reaction Ir(cod)(Cp)* + H* → Ir(cod)* + CpH* on Ir(211), cod: 1,5-cyclooctadiene | optB88-vdW//rev-vdW-DF2 (remark: this method puts whole depositions too far uphill; an adsorbate's ring lies on the surface, and has nearly left its metal) | reaction energy (each species adsorbed separately) -1.58 eV